{"compound": "ordered In0.5Al0.5Sb", "space_group": "P-4m2", "system": "Mg on the Al site (Mg_Al)", "method": "r²SCAN+rVV10 with HSE06 band edges", "acceptor ionization energy (0/-1) [eV]": 0.03, "charge-state transition level (0/-1) under the CBM [eV]": 1.23}
{"compound": "NiSnTeO6", "space_group": "P-31c", "system": "(0001) surface, ending in half a plane of Sn over 3 O", "method": "r²SCAN+U", "surface relaxation Δz of the outer Sn atoms (relative to the slab center, outward positive) [Å]": 0.01}
{"compound": "SrTiSiO5", "space_group": "C2/c", "system": "Si vacancy, in the growth that favours it most", "method": "r²SCAN with HSE06 band edges", "defect formation energy E^f for a mid-gap Fermi level [eV]": 4.14}
{"compound": "rhombohedral GeTe(11-20) surface", "system": "terminated by GeTe over GeTe, from the bulk band edges", "method": "HSE", "ionization potential (IP) [eV]": 4.63}
{"compound": "y-Y2Si2O7", "system": "missing Si atom (v_Si), 2e (0.15, 0.25, 0.57)", "method": "r²SCAN with HSE06 band edges", "zero-phonon line for hole capture in charge state -4 [eV]": 3.78, "reorganization energy for hole capture by the q = -4 defect [eV]": 1.02, "mean phonon energy Eph for capture of a hole by the -4 charge state [meV]": 49, "HR factor S, lower limit (h⁺ capture, charge state -4)": 20.8, "classical hole capture barrier from the configuration coordinate diagram (initial charge -4) [eV]": 1.87, "emission peak energy for radiative hole capture in charge state -4 [eV]": 2.76}
{"compound": "LaTa3O9", "space_group": "Pnma", "system": "Mn on Ta's site, site 4a at 0 0 0", "method": "r²SCAN with HSE06 band edges", "remark": "further charges may be stable", "acceptor ionization energy (0/-1) [eV]": 0.60, "charge-state transition level (0/-1) under the CBM [eV]": 3.69, "charge-state transition level (-1/-2) referenced to the VBM [eV]": 2.76, "charge-state transition level (-1/-2) under the CBM [eV]": 1.54, "charge-state transition level (-2/-3) referenced to the VBM [eV]": 3.59, "charge-state transition level (-2/-3) under the CBM [eV]": 0.70}
{"compound": "C13H8AgF3N2O3S2", "space_group": "P-1", "system": "missing C atom (v_C), chemical potentials from equilibrium with the compound's decomposition products, position 2i, (x, y, z) = (0.47, 0.74, 0.23)", "method": "r²SCAN+rVV10 with HSE06 band edges", "defect formation energy of the 0 charge state for EF at the valence band edge [eV]": 0.57, "defect formation energy of the -1 charge state for EF at the valence band edge [eV]": 4.12}
{"compound": "PX-phase PbTiO3", "system": "native O interstitial (O_i), in the growth environment that most promotes this defect", "method": "r²SCAN with HSE06 band edges", "remark": "further charges may be stable", "defect formation energy of the 0 charge state for EF at the valence band edge [eV]": 1.60, "defect formation energy of the -2 charge state for EF at the valence band edge [eV]": 5.15}
{"compound": "TiSnO4", "space_group": "Cm", "system": "N on the O site (N_O), on the 2a site, fractional coordinates 0.79, 0, 0.45", "method": "HSE", "acceptor ionization energy (0/-1) [eV]": 1.76, "charge-state transition level (0/-1) under the CBM [eV]": 1.91}
{"compound": "FeCoAl2", "space_group": "I4/mmm", "system": "(101) surface, ending in Al over Co", "method": "r²SCAN", "work function φ [eV]": 4.61}
{"compound": "ordered In0.25Al0.75Sb", "space_group": "P-43m", "system": "self-trapped hole (STH)", "method": "r²SCAN+rVV10", "remark": "no self-trapped carrier was found", "stabilisation energy of the self-trapped state [eV]": 0.00}
{"compound": "rock-salt LiBr", "system": "v_Li migration, q = -1", "method": "RPA+ on HSE06's orbitals", "hopping barrier ΔEm for the shortest site-to-site jump (3.87 Å) [eV]": 0.36}
{"compound": "Ag6CoF12", "space_group": "P-1", "method": "r²SCAN+U", "minimum Co–F interatomic distance [Å]": 1.87, "minimum Ag–F interatomic distance [Å]": 2.13}
{"compound": "Mg3WO6", "space_group": "R-3", "system": "(11-20) surface, ending in O over Mg, from the bulk band edges", "method": "HSE", "EA [eV]": 3.15}
{"compound": "Fe(CO3)2", "space_group": "P-3", "method": "r²SCAN+U+rVV10", "exfoliation energy per unit area [meV Å⁻²]": 20.3, "E_exf per atom [meV/atom]": 42, "single-layer electronic density of states at the Fermi energy [per eV per atom]": 0.20, "band overlap energy of an isolated layer [eV]": 0.52}
{"compound": "ordered CdSnAs0.5P1.5", "space_group": "C2", "system": "C on the P site (C_P), 2b (0 0.75 0.5), allowed μi giving the lowest defect E_form", "method": "r²SCAN+rVV10 with HSE06 band edges", "defect formation energy E^f for a mid-gap Fermi level [eV]": 2.65}